Simulation summary

At the r²SCAN level, the intermetallic FeCoAl (10-10) surface (P3m1, #156) shows a specific surface energy of 2.40 J m-2.
According to r²SCAN, the (0001) surface plane of titanium silver carbide (Ti3Ag7C2) (P-3m1, #164) has a specific surface energy of 0.87 J m-2.
At the r²SCAN level, the Zr4Ni4GaGe2As (101) surface (I-42m, #121) (treated as non-magnetic) (remark: may be polar) shows a specific surface energy of 2.18 J m-2.
According to r²SCAN, the (3-1-21) surface of Fe8Sn (R-3) has a specific surface energy of 2.21 J m-2.